Computed values

Formula & Symmetry & Case & Functional & Remark & Result \\
\hline
NiSi & - & (100) film, about 8 Å thick, with Ge for the outermost Si & PBE & - & mean distance to the nearest neighbour 2.324 Å; height between the outermost atoms 7.221 Å; distance from a replaced site to the nearest atom of the rest of the film 2.428 Å \\
pyrite-type zinc diselenide & - & (110) face, film thickness 4.4 Å & PBEsol & - & mean distance to the nearest neighbour 2.416 Å; distance between the film's outermost nuclei 4.408 Å; shortest distance between two atoms 2.396 Å \\
hafnium diselenide & P63/mmc & nanosheet, 2-layer-thick film & PBE+D3(BJ) & - & mean distance to the nearest neighbour 2.691 Å; height between the outermost atoms 9.801 Å; mean spacing of the layers 6.433 Å \\
CaYAgGe & C2/m & (100) surface, 5.5 Å film & PBE & - & mean distance to the nearest neighbour 2.863 Å; distance between the film's outermost nuclei 3.218 Å; shortest distance between two atoms 2.650 Å \\
B2 cesium iodide & - & (110) face, film thickness 12.7 Å & PBEsol & - & mean distance to the nearest neighbour 3.864 Å; distance between the film's outermost nuclei 9.561 Å; shortest distance between two atoms 3.845 Å \\
LaSbOSe2 & P4/nmm & (100) face, film thickness 4.1 Å & PBE & - & mean distance to the nearest neighbour 2.468 Å; distance between the film's outermost nuclei 4.063 Å; shortest distance between two atoms 2.302 Å \\
WMoTe4 & Cm & sheet, 2 layers & PBE+D3(BJ) & - & mean distance to the nearest neighbour 2.720 Å; height between the outermost atoms 10.53 Å; mean spacing of the layers 6.884 Å \\
potarite (HgPd) & - & (110) face, film thickness 12.7 Å & LDA & - & mean distance to the nearest neighbour 2.770 Å; distance between the film's outermost nuclei 10.85 Å; shortest distance between two atoms 2.700 Å \\
orthorhombic antiperovskite Ca3NAs & - & (001) face, film thickness 10.0 Å & PBEsol & - & mean distance to the nearest neighbour 2.452 Å; distance between the film's outermost nuclei 8.936 Å; shortest distance between two atoms 2.207 Å \\
SnTiPb2O6 & Amm2 & (010) face, film thickness 4.0 Å & PBE & - & mean distance to the nearest neighbour 1.994 Å; distance between the film's outermost nuclei 3.592 Å; shortest distance between two atoms 1.797 Å \\
CaKCO3F & - & slab cut parallel to the (11-20) plane, t ≈ 8 Å, outermost O atoms replaced with S & PBEsol & - & mean distance to the nearest neighbour 1.804 Å; height between the outermost atoms 8.235 Å; distance from a replaced site to the nearest atom of the rest of the film 1.714 Å \\
Sc3BiSe2Te4 & - & nanosheet & PBE & - & mean distance to the nearest neighbour 2.841 Å; height between the outermost atoms 6.925 Å; lattice constant a 4.088 Å; lattice constant b 7.190 Å; mean distance from Sc to its 6 nearest neighbours 2.879 Å \\
Ru2WZr3Si3 & Amm2 & (010) face, film thickness 11.8 Å & PBEsol & - & mean distance to the nearest neighbour 2.554 Å; distance between the film's outermost nuclei 10.40 Å; shortest distance between two atoms 2.390 Å \\
CoRh & P-6m2 & (11-20) face, film thickness 7.8 Å & PBEsol & - & mean distance to the nearest neighbour 2.451 Å; distance between the film's outermost nuclei 6.534 Å; shortest distance between two atoms 2.382 Å \\
indium monotelluride & P63/mmc & (10-10) face, film thickness 7.5 Å & PBE & - & mean distance to the nearest neighbour 3.068 Å; distance between the film's outermost nuclei 5.958 Å; shortest distance between two atoms 3.054 Å \\
BiSb3SeTe5 & Cm & (010) face, film thickness 4.3 Å & PBE & - & mean distance to the nearest neighbour 2.758 Å; distance between the film's outermost nuclei 5.051 Å; shortest distance between two atoms 2.585 Å \\
AuAgS & Cmcm & (100) face, film thickness 4.5 Å & PBEsol & - & mean distance to the nearest neighbour 2.325 Å; distance between the film's outermost nuclei 3.726 Å; shortest distance between two atoms 2.310 Å \\
ordered CoGe0.5Si0.5 & P21 & (001) face, film thickness 13.5 Å & r2SCAN & - & mean distance to the nearest neighbour 2.290 Å; distance between the film's outermost nuclei 12.77 Å; shortest distance between two atoms 2.204 Å \\
AlIn2Cu3O6 & C2/m & (100) face, film thickness 7.0 Å & PBEsol & - & mean distance to the nearest neighbour 1.846 Å; distance between the film's outermost nuclei 6.396 Å; shortest distance between two atoms 1.786 Å \\
InScNP & R3m & (11-20) surface, 3.8 Å film & PBEsol & - & mean distance to the nearest neighbour 2.129 Å; distance between the film's outermost nuclei 2.564 Å; shortest distance between two atoms 1.985 Å \\
AlAgCu2Li4 & R-3m & (11-20) face, film thickness 8.5 Å & PBEsol & - & mean distance to the nearest neighbour 2.550 Å; distance between the film's outermost nuclei 8.134 Å; shortest distance between two atoms 2.452 Å \\
CsBSe3 & P21/c & (001) face, film thickness 6.1 Å & PBE & - & mean distance to the nearest neighbour 2.326 Å; distance between the film's outermost nuclei 7.252 Å; shortest distance between two atoms 1.903 Å \\
rutile hafnia & - & (110) face, film thickness 10.1 Å & LDA & - & mean distance to the nearest neighbour 1.996 Å; distance between the film's outermost nuclei 9.330 Å; shortest distance between two atoms 1.945 Å \\
C54-titanium disilicide & - & (001) face, film thickness 10.6 Å & PBEsol & - & mean distance to the nearest neighbour 2.511 Å; distance between the film's outermost nuclei 8.517 Å; shortest distance between two atoms 2.488 Å \\
SnSiO4 & P21212 & (010) surface, 7.4 Å film & r2SCAN & - & mean distance to the nearest neighbour 1.743 Å; distance between the film's outermost nuclei 6.854 Å; shortest distance between two atoms 1.626 Å \\
VScSi4 & - & slab cut parallel to the (110) plane, thickness t ≈ 8 Å (ordered-cell indices), Mg substitution at the outermost Sc sites & PBEsol & doubtful: the cells may differ in a second way, such as a distortion that only some of them made, so their differences needn't come from the stated change & mean distance to the nearest neighbour 2.426 Å; height between the outermost atoms 7.467 Å; distance from a replaced site to the nearest atom of the rest of the film 2.584 Å \\
TiCrO4 & Pmn21 & (100) surface, 8.7 Å film & PBEsol & - & mean distance to the nearest neighbour 1.784 Å; distance between the film's outermost nuclei 7.965 Å; shortest distance between two atoms 1.662 Å \\
Si3C2Ge & C2221 & (110) surface, 13.7 Å film & PBE & - & mean distance to the nearest neighbour 2.014 Å; distance between the film's outermost nuclei 13.51 Å; shortest distance between two atoms 1.871 Å \\
SnGe2Te3 & Cm & (010) surface, 8.6 Å film & PBE & - & mean distance to the nearest neighbour 2.837 Å; distance between the film's outermost nuclei 6.718 Å; shortest distance between two atoms 2.782 Å \\
VTa4 & Fmmm & (010) face, film thickness 4.6 Å & PBEsol & - & mean distance to the nearest neighbour 2.647 Å; distance between the film's outermost nuclei 2.181 Å; shortest distance between two atoms 2.401 Å \\
cobalt & - & slab cut parallel to the (111) plane, t ≈ 10 Å, outermost Co atoms replaced with Pd & PBEsol & - & mean distance to the nearest neighbour 2.437 Å; height between the outermost atoms 8.392 Å; distance from a replaced site to the nearest atom of the rest of the film 2.632 Å \\
alpha-lithium gallate & - & (11-20) face, film thickness 7.3 Å & PBEsol & - & mean distance to the nearest neighbour 1.929 Å; distance between the film's outermost nuclei 5.819 Å; shortest distance between two atoms 1.832 Å \\